According to LAK on r²SCAN geometries, a Zn atom (neighbours O at 1.90, 1.97, 2.01 and 2.07 Å; nearest metal Ga at 2.74 Å; 2.32 Å from the defect) at interstitial H (charge 0; as H on metal; nearest metals Zn at 1.8 Å, Zn at 2.3 Å, Zn at 2.4 Å, Ga at 2.7 Å and Ga at 2.8 Å) in amorphous Ga-Zn-O with Ga:Zn = 1:2 (remark: a learned potential made the glass; the structure isn't a minimum in HSE06; this form is never the stable one in HSE06) has a net s spin on the atom (in its PAW sphere) of -0.003 electrons, a net p spin on the atom (in its PAW sphere) of -0.002 electrons and a net d spin on the atom (in its PAW sphere) of 0.007 electrons.
At the LAK on r²SCAN geometries level, a Zn atom (neighbours O at 1.90, 1.91 and 1.99 Å; H at 1.70 Å; nearest metal Zn at 2.78 Å; 1.7 Å from the defect) at an O vacancy holding two H (charge +1; as two H on metals; the missing O was bonded to 2 In and 2 Zn; nearest metals Zn at 1.8 Å, Zn at 2.4 Å, In at 2.5 Å, In at 2.6 Å and Zn at 2.7 Å) in amorphous In-Zn-O with In:Zn = 1:3 (remark: a learned potential made the glass; the structure isn't a minimum in HSE06; this form is never the stable one in HSE06) shows a net s spin on the atom (in its PAW sphere) of -0.013 electrons, a net p spin on the atom (in its PAW sphere) of 0.009 electrons and a net d spin on the atom (in its PAW sphere) of 0.080 electrons.
According to LAK on r²SCAN geometries, a Zn atom (neighbours O at 1.94, 1.96, 1.96 and 2.03 Å; nearest metal Zn at 2.64 Å; 3.41 Å from the defect) at an O vacancy (charge +1; the missing O was bonded to 1 Ga and 2 Zn; nearest metals Ga at 1.7 Å, Zn at 1.9 Å, Zn at 2.8 Å, Ga at 3.3 Å and Zn at 3.4 Å) in amorphous 1:1:4 indium-gallium-zinc oxide (remark: a learned potential made the glass; this form is never the stable one in HSE06) has a net s spin on the atom (in its PAW sphere) of -0.002 electrons, a net p spin on the atom (in its PAW sphere) of -0.002 electrons and a net d spin on the atom (in its PAW sphere) of 0.000 electrons.
At the LAK on r²SCAN geometries level, an In atom (neighbours O at 2.09, 2.11, 2.12 and 2.22 Å; nearest metal Ga at 3.08 Å; 1.76 Å from the defect) at an O vacancy (charge +1; the missing O was bonded to 1 In and 2 Ga; nearest metals In at 1.8 Å, Ga at 1.8 Å, Ga at 2.8 Å, Ga at 3.2 Å and Zn at 3.6 Å) in amorphous InGaZnO4 of low density (4.75 g/cm³) (remark: a learned potential made the glass; this form is never the stable one in HSE06) shows a net s spin on the atom (in its PAW sphere) of 0.045 electrons, a net p spin on the atom (in its PAW sphere) of 0.041 electrons and a net d spin on the atom (in its PAW sphere) of 0.010 electrons.
At the HSE06 on r²SCAN geometries level, a Ga atom (neighbours O at 1.82, 1.83, 1.90 and 1.93 Å; nearest metal Ga at 3.01 Å; 3.19 Å from the defect) at interstitial H (charge 0; as H on metal; nearest metals Zn at 1.7 Å, Zn at 2.8 Å, Ga at 3.2 Å, Ga at 3.3 Å and Ga at 3.4 Å) in amorphous Ga-Zn oxide (Ga:Zn = 2:1) (remark: a learned potential made the glass; this form is never the stable one in HSE06) shows a net s spin on the atom (in its PAW sphere) of 0.000 electrons, a net p spin on the atom (in its PAW sphere) of -0.001 electrons and a net d spin on the atom (in its PAW sphere) of 0.000 electrons.
According to HSE06 on r²SCAN geometries, an In atom (neighbours O at 2.11, 2.13, 2.16, 2.18 and 2.34 Å; nearest metal Zn at 2.96 Å; 2.08 Å from the defect) with the most spin in its sphere at an O vacancy (charge +1; the missing O was bonded to 3 In and 1 Zn; nearest metals In at 2.1 Å, Zn at 2.2 Å, In at 2.2 Å, In at 2.6 Å and Ga at 3.3 Å) in amorphous 2:1:1 indium-gallium-zinc oxide (remark: a learned potential made the glass; it may ionize in a larger cell; this form is never the stable one in HSE06) has a net s spin on the atom (in its PAW sphere) of 0.062 electrons, a net p spin on the atom (in its PAW sphere) of 0.038 electrons and a net d spin on the atom (in its PAW sphere) of 0.008 electrons.
According to r2SCAN meta-GGA, an H atom (neighbours Ga at 1.62 Å (which has 3 O), Ga at 1.95 Å (3 O); nearest O at 2.70 and 2.72 Å) at an O vacancy holding one H (charge 0; as H on metal; the missing O was bonded to 3 Ga; nearest metals Ga at 1.7 Å, Ga at 2.2 Å, Ga at 2.3 Å, Zn at 3.2 Å and Ga at 3.5 Å) in amorphous Ga-Zn oxide (Ga:Zn = 5:1) (remark: a learned potential made the glass; this form is never the stable one in HSE06) has a net s spin on the atom (in its PAW sphere) of 0.010 electrons.
According to LAK on r²SCAN geometries, an In atom (neighbours O at 2.07, 2.09, 2.13, 2.20 and 2.29 Å; H at 2.38 Å; nearest metal In at 2.92 Å; 2.38 Å from the defect) at interstitial H (charge 0; as H on metal; nearest metals Zn at 1.7 Å, In at 2.4 Å, Zn at 3.0 Å, In at 3.2 Å and Zn at 3.2 Å) in amorphous 4:2:3 indium-gallium-zinc oxide (remark: a learned potential made the glass; the structure isn't a minimum in HSE06; this form is never the stable one in HSE06) has a net s spin on the atom (in its PAW sphere) of -0.004 electrons, a net p spin on the atom (in its PAW sphere) of 0.001 electrons and a net d spin on the atom (in its PAW sphere) of 0.007 electrons.
At the r2SCAN meta-GGA level, an In atom (neighbours O at 2.10, 2.12, 2.17, 2.19 and 2.25 Å; nearest metal In at 3.24 Å; 2.22 Å from the defect) at an O vacancy (charge +1; the missing O was bonded to 2 In, 1 Ga and 1 Zn; nearest metals Zn at 1.9 Å, In at 2.2 Å, Ga at 2.4 Å, In at 2.6 Å and Zn at 3.1 Å) in amorphous In-Ga-Zn oxide (In:Ga:Zn = 2:1:2) (remark: a learned potential made the glass; it may ionize in a larger cell; this form is never the stable one in HSE06) shows a net s spin on the atom (in its PAW sphere) of 0.018 electrons, a net p spin on the atom (in its PAW sphere) of 0.007 electrons and a net d spin on the atom (in its PAW sphere) of 0.004 electrons.
At the LAK on r²SCAN geometries level, an O atom (neighbours Ga at 1.90 Å (which has 3 O), Ga at 1.91 Å (5 O), Zn at 2.09 Å (5 O), In at 2.28 Å (6 O); 2.95 Å from the defect) at an O vacancy (charge +1; the missing O was bonded to 2 Ga and 1 Zn; nearest metals Ga at 1.7 Å, Zn at 2.0 Å, Ga at 2.6 Å, Zn at 3.4 Å and Ga at 3.5 Å) in amorphous 1:2:1 indium-gallium-zinc oxide (remark: a learned potential made the glass; this form is never the stable one in HSE06) shows a net s spin on the atom (in its PAW sphere) of 0.004 electrons and a net p spin on the atom (in its PAW sphere) of 0.040 electrons.
According to r2SCAN meta-GGA, a Ga atom (neighbours O at 1.81, 1.85 and 1.90 Å; H at 1.62 Å; nearest metal Zn at 3.00 Å; 1.62 Å from the defect) at an O vacancy holding one H (charge 0; as H on metal; the missing O was bonded to 2 Ga and 1 Zn; nearest metals Zn at 1.8 Å, Ga at 1.9 Å, Ga at 2.1 Å, Zn at 3.4 Å and Ga at 3.5 Å) in amorphous Ga-Zn-O with Ga:Zn = 1:1 (remark: a learned potential made the glass; this form is never the stable one in HSE06) has a net s spin on the atom (in its PAW sphere) of 0.023 electrons, a net p spin on the atom (in its PAW sphere) of 0.028 electrons and a net d spin on the atom (in its PAW sphere) of 0.003 electrons.
At the r2SCAN meta-GGA level, a Zn atom (neighbours O at 1.97, 1.97, 2.03 and 2.09 Å; H at 1.82 Å; nearest metal In at 2.90 Å; 1.82 Å from the defect) at interstitial H (charge 0; as H on metal; nearest metals Zn at 1.8 Å, Zn at 1.8 Å, Zn at 2.9 Å, Zn at 3.1 Å and In at 3.6 Å) in amorphous In-Zn-O with In:Zn = 1:1 (remark: a learned potential made the glass; this form is never the stable one in HSE06) shows a net s spin on the atom (in its PAW sphere) of -0.010 electrons, a net p spin on the atom (in its PAW sphere) of -0.005 electrons and a net d spin on the atom (in its PAW sphere) of 0.060 electrons.
According to r2SCAN meta-GGA, an O atom (neighbours Ga at 1.91 Å (which has 4 O), Zn at 1.93 Å (3 O), Zn at 2.17 Å (4 O), In at 2.58 Å (6 O); 2.42 Å from the defect) at interstitial H (charge 0; as H on metal; nearest metals Zn at 1.8 Å, Zn at 1.8 Å, Ga at 2.5 Å, Zn at 2.9 Å and Zn at 3.0 Å) in amorphous In-Ga-Zn oxide (In:Ga:Zn = 1:1:2) (remark: a learned potential made the glass; the structure isn't a minimum in HSE06; this form is never the stable one in HSE06) has a net s spin on the atom (in its PAW sphere) of 0.004 electrons and a net p spin on the atom (in its PAW sphere) of 0.097 electrons.
At the LAK on r²SCAN geometries level, an In atom (neighbours O at 2.13, 2.14, 2.16, 2.19 and 2.23 Å; nearest metal Ga at 3.02 Å; 4.88 Å from the defect) at an O vacancy holding one H (charge 0; as H on metal; the missing O was bonded to 2 In and 2 Ga; nearest metals Ga at 1.9 Å, Ga at 2.1 Å, In at 2.2 Å, In at 2.6 Å and Ga at 3.4 Å) in amorphous In-Ga-O with In:Ga = 2:1 (remark: a learned potential made the glass; it may ionize in a larger cell; this form is never the stable one in HSE06) shows a net s spin on the atom (in its PAW sphere) of 0.005 electrons, a net p spin on the atom (in its PAW sphere) of 0.003 electrons and a net d spin on the atom (in its PAW sphere) of 0.001 electrons.
According to LAK on r²SCAN geometries, an O atom (neighbours Ga at 1.87 Å (which has 4 O), Zn at 1.97 Å (4 O), In at 2.08 Å (4 O), Zn at 2.37 Å (5 O); 5.29 Å from the defect) at an O vacancy holding one H (charge 0; as H on metal; the missing O was bonded to 2 Ga and 1 Zn; nearest metals Ga at 1.9 Å, Zn at 1.9 Å, Ga at 2.5 Å, Ga at 3.2 Å and In at 3.4 Å) in amorphous 1:3:2 indium-gallium-zinc oxide (remark: a learned potential made the glass; this form is never the stable one in HSE06) has a net s spin on the atom (in its PAW sphere) of 0.008 electrons and a net p spin on the atom (in its PAW sphere) of 0.072 electrons.
According to HSE06 on r²SCAN geometries, an O atom (neighbours Ga at 1.85 Å (which has 4 O), Ga at 1.95 Å (5 O), In at 2.11 Å (5 O); 2.94 Å from the defect) at an O vacancy (charge +1; the missing O was bonded to 1 In and 2 Ga; nearest metals Ga at 1.8 Å, Ga at 2.0 Å, In at 2.1 Å, Ga at 3.6 Å and Ga at 3.6 Å) in amorphous In-Ga-O with In:Ga = 1:5 (remark: a learned potential made the glass; this form is never the stable one in HSE06) has a net s spin on the atom (in its PAW sphere) of 0.007 electrons and a net p spin on the atom (in its PAW sphere) of 0.040 electrons.